Crystal; Symmetry; Method; Density of states within about 0.2 eV of the Fermi level [states/eV per atom]; Mean Fermi velocity [10⁵ m/s]
ScNi; Pm-3m; DFT-r2SCAN; 0.653; 6.065